TiN(111), with a full layer of O in the places of the next N, and H on one O in three versus amorphous SiO2 with 4.1 OH per nm², initial uptake of tricarbonyl(trimethylenemethane)ruthenium after the inhibitor acetic acid (100 Pa; a layer with a one-molecule gap in each cell wherever it stays), precursor at 10 Pa by transition-state theory on rev-vdW-DF2//r2SCAN+rVV10 (no better than guessing on published processes) (remark: this method missed its lab check on sticking probabilities; first steps on ideal surfaces, not a film's selectivity; one patch of a glass that a learned potential made; the limits are for a further step that takes 1 s or no time; the reference surface relaxed to a lower form; the slab has a lower form; this approach missed its lab check on selectivity; uptake on oxidised TiN is rough) => lower limit of log10 of the uptake rate on oxidised TiN over that on SiO₂ at 150 °C -1.3, upper limit of log10 of the uptake rate on oxidised TiN over that on SiO₂ at 150 °C 0.1
WF₆ on the hydroxylated (1̄11) facet of monoclinic-phase HfO₂ bearing both terminal (2.3 nm⁻²) and bridging (2.3 nm⁻²) OH, coverage 0.76 × 10¹⁴ cm⁻², molecular state by ωB97M-V//r2SCAN+rVV10 (remark: not checked against measurements) => adsorption energy E_ads (negative = exothermic) -2.71 eV
InGaZnO₄ (space group No. 10), tin–aluminum defect pair (Sn_In–Al_Ga), Ga and Zn ordered in rows, charge +1, on the In site with 6 O at 2.17 to 2.23 Å, atom: Sn with 6 O at 2.08 to 2.14 Å, part of the defect by HSE06 ΔSCF on r2SCAN geometries (remark: such values missed their lab check, which had only other elements) => ΔEB(Sn 3d) relative to Sn_Ga (q = +1) -0.32 eV
Cu₂O (space group No. 224), chromium dopant on a copper site (Cr_Cu), chemical potentials referenced to the elemental phases by r2SCAN with HSE06 band edges (remark: not checked against measurements) => defect formation energy E^f for a mid-gap Fermi level -0.38 eV, defect charge state q (EF at midgap) 0.00 e
bare Si0.5Ge0.5(100), with buckled dimers (p(2×2)) versus amorphous SiO2 with 4.1 OH per nm², initial uptake of PCl3 with no inhibitor, at 10 Pa precursor by transition-state theory on optB88-vdW//r2SCAN+rVV10 (no better than guessing on published processes) (remark: r2SCAN+rVV10 missed its lab check on sticking probabilities; first steps on ideal surfaces, not a film's selectivity; one patch of a glass that a learned potential made; the limits are for a further step that takes 1 s or no time; the slab has a lower form; this approach missed its lab check on selectivity; uptake on bare SiGe may be too high) => log10[r_uptake(bare SiGe)/r_uptake(SiO₂)] at 600 °C (lower bound) 5.9, upper bound on the difference in log10 uptake rate at 600 °C (bare SiGe minus SiO₂) 7.5
rutile TiO₂ supercell of 16 formula units with 3 Ti replaced by Ga and another 1 Ga added interstitially, most stable configuration found, fully relaxed cell, P1 symmetry by r2SCAN+rVV10 (remark: not checked against measurements; the rutile cell can't hold a distortion that may lower it) => max. Ti displacement from ideal site 0.41 Å, max. O displacement from ideal site 0.23 Å
amorphous Ta₂O₅ with 4.7 OH per 100 Å² of surface, reaction O-[C4H12NSi]* + Hf(NMe2)4 → O-Hf(NMe2)3* + [C4H12NSi]NMe2 (Hf(NMe2)4 = tetrakis(dimethylamido)hafnium) at a full inhibitor layer of bis(dimethylamino)dimethylsilane (bound by SiMe2(NMe2)2 + H* → SiC4H12N* + C2H7N; 3.1 per nm²), less one molecule per cell,, surface cell area 1.27 nm² by rev-vdW-DF2//r2SCAN+rVV10 (remark: not checked against measurements; from a constrained structure, not a true saddle; one patch of a glass that a learned potential made; other bonds change too; the slab has a lower form; the true top may be higher) => TS energy relative to separated reactants 0.71 eV, activation energy from the adsorbed state 1.35 eV
SiH₂Cl₂ on Si(111) whose top Si atoms each carry one Cl, coverage 0.87 × 10¹⁴ cm⁻², molecular state by RPBE-D3//r2SCAN+rVV10 (remark: not checked against measurements) => adsorption energy E_ads (negative = exothermic) -0.23 eV
3-atom ruthenium cluster on the bare (001) face of β-Mo₂N, lowest-energy isomer identified, without surface reaction by GGA-PBEsol (remark: the same calculation in r2SCAN+rVV10 missed its lab check; rests on an intact structure that is metastable against reacting with the surface) => −E_form per atom of the adsorbed cluster, relative to isolated adatoms (positive = stable) 0.24 eV, E_(N−1) + E1 − EN (adsorbed clusters and isolated adatom) 0.71 eV, excess energy per atom relative to the bulk metal 1.46 eV, Eb = (E_slab + n E_atom − E_cluster/slab)/n 6.31 eV
water interstitial (H2O or 2 OH) in amorphous In-Ga-Zn oxide of atomic ratio In:Ga:Zn = 1:2:1, Fermi level at the conduction band minimum, against water vapour by r²SCAN (remark: a learned potential made the glass; not checked against measurements, and a related check on crystals missed; without dispersion) => standard deviation over sites beside voids of the formation energy (charge 0, as two hydroxyls) 0.24 eV, standard deviation over sites beside voids of the formation energy (charge 0, as a whole molecule) 0.20 eV
bare NiSi(010), in the setting Pnma, whose b is the shortest axis, O atom (bonded to Mo, and to Si of the surface) of intact adsorbed MoOCl4, coverage 0.89 per nm² by r2SCAN ΔSCF on r2SCAN+rVV10 geometries (remark: its lab check passed, but had no case like this; the thin slab distorts; the surface is metastable, as it has a lower form; at best metastable, as a reacted form is lower) => O 1s BE (vs. EF, one-point calibration to experiment) 530.57 eV
bare Cu(111), one impact of a neutral 25 eV Ar atom, incident along the normal, on a line that passes 1.39 Å from Cu at the top and 1.43 Å from Cu at the top, slab at 0 K, at the moment of the greatest force on the projectile by PBEsol on r2SCAN geometries (remark: not checked against measurements; one trajectory, not a mean) => potential energy referenced to the undisturbed surface and a distant projectile 12.44 eV
amorphous phase of In-Ga-Zn-O with 1:3:6 cation stoichiometry, O atom (bonded to 1 Ga and 3 Zn; 2.78 Å from the defect) at interstitial H (charge -1; as a hydroxyl; nearest metals Zn at 2.5 Å, Zn at 2.5 Å, Zn at 2.6 Å, Zn at 2.8 Å and Zn at 3.0 Å) by r²SCAN (remark: not checked against measurements; a learned potential made the glass; it may ionize in a larger cell; metals trap two of the electrons, and in HSE06 such forms are almost never as stable as charge +1; without the cell's charged background, about 0.2 eV higher per unit of positive charge; with the core hole its sign may differ) => initial-state O 1s binding energy relative to the average for oxygen in the defect-free film 0.02 eV, initial-state contribution to the O 1s binding energy shift, referenced to the same atom with no defect present 0.01 eV
Y-doped polar orthorhombic ZrO₂ (Pca2₁) with Y on 6.25% of cation sites and charge-compensating vacancies on 1.56% of O sites, film orientation (001), -2% biaxial strain, Zr₃₀Y₂O₆₃ simulation cell, one quasi-random structure by LDA (remark: not checked against measurements) => calculated electronic band gap (counting any defect levels) 3.3 eV
an isolated pair of neutral Ne and Zn atoms, lowest electronic state found, relative to the separate atoms by scalar-relativistic PBE0 (remark: not checked against measurements) => interatomic potential energy U(r) at r = 0.15 Å 10103.5 eV, interatomic potential energy U(r) at r = 0.2 Å 5762.7 eV, interatomic potential energy U(r) at r = 0.25 Å 3659.5 eV, interatomic potential energy U(r) at r = 0.3 Å 2438.6 eV, interatomic potential energy U(r) at r = 0.35 Å 1639.1 eV, interatomic potential energy U(r) at r = 0.4 Å 1132.8 eV
cleavage of the Si–Si bond in the Si cluster model SiH₂(SiH₃)-SiH₃ by NH₃ in water, with 3 extra water molecules treated explicitly, 1 mol L⁻¹ etchant, direct pathway involving no adduct by r2SCAN-D4/SMD//B3LYP-D4 (remark: this method missed its lab check) => activation free energy at 25 °C (largest rise from the reactants or any earlier minimum) 147.5 kJ mol⁻¹, lg(k/s⁻¹) per bond from Eyring theory at 25 °C and c(etchant) = 1 mol/L -13.0